Calculations on the (010) surface of MgSi (P-1) (11.5 Å film) with RPBE (remark: doubtful: it includes the strain energy of another functional's geometry) yield a surface formation energy of 0.70 J m⁻².
With PBEsol+D3, we obtain for the (11-20) surface plane of wurtzite cadmium monosulfide (4.1 Å thick film) a surface formation energy of 0.57 J m⁻².
With PET-OMat-S (machine-learned potential), we obtain for the (010) surface of W2GeSi3 (Amm2) (11.5 Å film) a surface formation energy of 1.83 J m⁻².
Calculations on the (11-20) surface plane of rhombohedral AsClInLi (R3m) (4.2 Å thick film) with revPBE yield a surface formation energy of 0.28 J m⁻².
With GGA-PBEsol, we obtain for the (11-20) surface plane of rhombohedral Al2Ga3NP4 (R3m) (5.6 Å thick film) a surface formation energy of 0.85 J m⁻².
Calculations on the (11-20) surface plane of trigonal AgGaO2 (silver gallate) (P3m1) (7.8 Å thick film) with SevenNet-0 (machine-learned potential) yield a surface formation energy of -0.17 J m⁻².
With GGA-PBE, we obtain for the (010) surface of WMoSi4 (Cmmm) (7.9 Å film) a surface formation energy of 2.34 J m⁻².
With PET-MAD-S 1.6 (machine-learned potential), we obtain for the (11-20) surface of Sc2GaAlN4 (P3m1) (8.3 Å film) a surface formation energy of 1.59 J m⁻².
Calculations on the (100) surface plane of orthorhombic ClFeP (Pmn21) (5.0 Å thick film) with GGA-PBE (remark: doubtful) yield a surface formation energy of 0.94 J m⁻².
Calculations on the (001) surface plane of rock-salt scandium(III) nitride (Fm-3m) (11.3 Å thick film) with PET-MAD-S 1.6+D3(BJ) (machine-learned potential) yield a surface formation energy of 1.82 J m⁻².
Calculations on the (10-11) surface plane of rhombohedral S2Sb2SnTe2 (R-3m) (3.5 Å thick film) with GGA-PBEsol yield a surface formation energy of 0.42 J m⁻².
With r²SCAN+rVV10, we obtain for the (100) surface of PdNiGaAs (Pmn21) (5.2 Å film) (remark: doubtful: it includes the strain energy of another functional's geometry) a surface formation energy of 1.49 J m⁻².
With MACE-MPA-0 (machine-learned potential), we obtain for the (10-10) surface plane of hcp elemental ruthenium (14.0 Å thick film) a surface formation energy of 2.87 J m⁻².
With rev-vdW-DF2, we obtain for the (110) surface plane of tetragonal GeSiW (I4mm) (4.6 Å thick film) (remark: doubtful: it includes the strain energy of another functional's geometry) a surface formation energy of 2.13 J m⁻².
With GGA-PBE, we obtain for the (11-20) surface plane of trigonal NTiW (P3m1) (4.5 Å thick film) a surface formation energy of 2.59 J m⁻².
Calculations on the (111) surface plane of fluorite-type In2Pt (3.7 Å thick film) with GGA-PBEsol yield a surface formation energy of 0.92 J m⁻².
With AM05, we obtain for the (100) surface plane of orthorhombic ordered InSe0.5S0.5 (Pmn21) (8.1 Å thick film) (remark: doubtful: it includes the strain energy of another functional's geometry) a surface formation energy of 0.12 J m⁻².
Calculations on the (11-20) surface of InGaPAs (R3m) (12.4 Å film) with PET-OMat-S (machine-learned potential) yield a surface formation energy of 0.55 J m⁻².
With GGA-PBEsol, we obtain for the (11-20) surface plane of rhombohedral AgHg2InY4 (R-3m) (10.3 Å thick film) a surface formation energy of 1.04 J m⁻².
With PET-OMAD-S (machine-learned potential), we obtain for the (110) surface plane of tetragonal CdIn (P4/nmm) (8.9 Å thick film) a surface formation energy of 0.46 J m⁻².
With PET-OMAD-S (machine-learned potential), we obtain for the (110) surface plane of cubic ZnTe (zinc telluride) (F-43m) (8.6 Å thick film) a surface formation energy of 0.31 J m⁻². Measurements on it find a surface energy of 0.56 J/m² ((110) face, fracture energy, fracture experiments).
With PET-OMat-S (machine-learned potential), we obtain for the (10-11) surface plane of ilmenite cadmium metatitanate (13.0 Å thick film) a surface formation energy of 0.90 J m⁻².
With GGA-PBE, we obtain for the (110) surface of NaAgO (F-43m) (3.9 Å film) (remark: doubtful: it includes the strain energy of another functional's geometry) a surface formation energy of 0.23 J m⁻².
Calculations on the (100) surface of Ga2AlNAs2 (I-4m2) (5.6 Å film) with GGA-PBEsol yield a surface formation energy of 0.79 J m⁻².
With GGA-PBEsol, we obtain for the (11-20) surface plane of hexagonal N2NbZr (P-6m2) (4.6 Å thick film) a surface formation energy of 2.68 J m⁻².
With GGA-PBEsol, we obtain for the (11-20) surface plane of trigonal AlAs3GaIn (P3m1) (6.2 Å thick film) a surface formation energy of 0.68 J m⁻².
With WC, we obtain for the (010) surface plane of monoclinic AlGaInP3 (Cm) (6.0 Å thick film) (remark: doubtful: it includes the strain energy of another functional's geometry) a surface formation energy of 0.91 J m⁻².
With GGA-PBEsol, we obtain for the (10-10) surface plane of trigonal N3Ti2Zr (P-3m1) (8.0 Å thick film) a surface formation energy of 2.92 J m⁻².
With r²SCAN, we obtain for the (11-20) surface plane of trigonal CGe2Si2Sn (P3m1) (3.8 Å thick film) a surface formation energy of 0.97 J m⁻².
Calculations on the (11-20) surface plane of trigonal Ca2NCl (calcium nitride chloride) (P-3m1) (5.4 Å thick film) with GGA-PBE yield a surface formation energy of 0.89 J m⁻².
Calculations on the (100) surface plane of tetragonal AlCoRu (I4mm) (7.1 Å thick film) with GGA-PBE (remark: doubtful: it includes the strain energy of another functional's geometry) yield a surface formation energy of 2.55 J m⁻².
Calculations on the (11-20) surface plane of trigonal LaYO3 (lanthanum yttriate) (P3m1) (5.7 Å thick film) with GGA-PBE yield a surface formation energy of 1.13 J m⁻².